First-principles data

When BiInS (C2/m, No. 12) is calculated with HSE06, the calculated smallest direct gap is 0.96 eV. We ran HSE06 on TlTaO2F2 (P2_1/c, No. 14) and found that its calculated smallest direct gap is 4.67 eV. We ran HSE06 on As2S (Cmcm, No. 63) and found that its calculated smallest direct gap is 0.70 eV. We ran HSE06 on PtI2 (Pmna, No. 53) and found that its calculated smallest direct gap is 0.53 eV. When AgMgBeAlTe4 (I-4, No. 82) is calculated with r2SCAN+rVV10, the calculated smallest direct gap is 1.83 eV. When Bi2O2ICl (Pmma) is calculated with HSE06, the calculated smallest direct gap is 3.16 eV. We ran HSE06 on LiAg2SbSeS3 (P21/c) and found that its calculated smallest direct gap is 1.89 eV. When Ca2RuPdH6 (Fm-3m, No. 225) is calculated with HSE06, the calculated smallest direct gap is 1.99 eV. When LiAgTiO3 (R3c, No. 161) is calculated with HSE06, the calculated smallest direct gap is 3.92 eV, the calculated electronic band gap Eg with SOC included is 3.75 eV, the mass per unit volume is 5.30 g/cm³ and the decomposition energy (negative if stable) is 275 meV atom⁻¹. We ran HSE06 on RbTlCu2Ge2S6 (P4cc, No. 103) and found that its calculated smallest direct gap is 2.89 eV, its mass per unit volume is 4.01 g/cm³ and its decomposition energy (negative if stable) is 37 meV atom⁻¹. When TlVCl6 (C2/c, No. 15) is calculated with HSE06, the calculated smallest direct gap is 1.73 eV. We ran HSE06 on wurtzite GaN (P63mc) and found that its calculated smallest direct gap is 3.16 eV and its calculated electronic band gap Eg with SOC included is 3.16 eV. Experiment gives it a band gap of 3.36 eV (300 K, direct) and a band gap of 3.4 eV (bulk). When KFeS2 (Pbca, No. 61) is calculated with HSE06, the calculated smallest direct gap is 2.59 eV. When Na3Sm5Rh5Ta3O24 (P21/m) is calculated with HSE06 (remark: 4f levels left out), the calculated smallest direct gap is 2.44 eV. We ran r2SCANh on Ga2GeS (I-42d, No. 122) and found that its calculated smallest direct gap is 1.71 eV, its calculated electronic band gap Eg with SOC included is 1.69 eV, its mass per unit volume is 4.62 g/cm³ and its decomposition energy (negative if stable) is 9 meV atom⁻¹. When Pt8AsS15 (P2/m, No. 10) is calculated with HSE06, the calculated smallest direct gap is 1.53 eV. When As2S3 (P21/c) is calculated with HSE06+D3, the calculated smallest direct gap is 2.75 eV and the mass per unit volume is 3.75 g/cm³. Experimentally, it has a density of 3.43 g/cm³ (orpiment, 298 K). Experimentally, As2S3 (phase not stated) has a smallest direct gap of 2.8 eV (single crystal, absorption). When olivine-type LiInGeO4 is calculated with HSE06, the calculated smallest direct gap is 4.29 eV, the calculated electronic band gap Eg with SOC included is 4.29 eV, the mass per unit volume is 5.24 g/cm³ and the decomposition energy (negative if stable) is -7 meV atom⁻¹. We ran HSE06 on magnesite (MgCO3) (R-3c, No. 167) and found that its calculated smallest direct gap is 7.58 eV. We ran PBE0 on NaAlSi6O(CN2)4N6 (P21) and found that its calculated smallest direct gap is 6.56 eV. We ran HSE06 on NO2F (Cmcm, No. 63) and found that its calculated smallest direct gap is 6.71 eV. When TmCuTe2 (P3m1, No. 156) is calculated with HSE06 (remark: 4f levels left out), the calculated smallest direct gap is 2.14 eV and the calculated electronic band gap Eg with SOC included is 0.93 eV. When Cs2Sr2SbAsO6 (P2_1, No. 4) is calculated with r2SCAN, the calculated smallest direct gap is 3.84 eV. We ran HSE06 on GeAs4Se8 (F-43m, No. 216) and found that its calculated smallest direct gap is 1.49 eV. When Au3NbTe4 (P-43m, No. 215) is calculated with HSE06, the calculated smallest direct gap is 1.76 eV. We ran r2SCAN+U on CuPtO2 (Pmna, No. 53) and found that its calculated smallest direct gap is 1.14 eV. We ran r2SCANh on CdSn3GeTe4Se (P3m1, No. 156) and found that its calculated smallest direct gap is 0.51 eV and its mass per unit volume is 5.96 g/cm³. When Li6Zn3Ge3O4N4F4 (I-4, No. 82) is calculated with HSE06, the calculated smallest direct gap is 4.06 eV, the mass per unit volume is 4.20 g/cm³ and the decomposition energy (negative if stable) is 24 meV atom⁻¹. We ran r2SCAN on FeGa2Al (P4_2/mnm, No. 136) and found that its calculated smallest direct gap is 0.76 eV. When monoclinic YBO3 is calculated with HSE06, the calculated smallest direct gap is 7.22 eV, the calculated electronic band gap Eg with SOC included is 7.20 eV, the mass per unit volume is 4.53 g/cm³ and the decomposition energy (negative if stable) is -94 meV atom⁻¹. We ran HSE06 on PtSe (P4_2/mmc, No. 131) and found that its calculated smallest direct gap is 1.26 eV. We ran HSE06 on Tl4RaSe7 (Pc, No. 7) and found that its calculated smallest direct gap is 1.07 eV and its calculated electronic band gap Eg with SOC included is 1.00 eV.